Calculations on the (31-1) surface plane of Ti2V2C3 (space group C2/m) with PET-MAD, on structures that it relaxed and DFT didn't (remark: on (31−1), next to Ti and V) yield a barrier to splitting adsorbed CO by a learned potential, which relaxed the structures of 0.70 eV, a transition-state energy for splitting CO by a learned potential, which relaxed the structures of -1.41 eV and an energy of CO's fragments side by side by a learned potential, which relaxed the structures of -5.21 eV.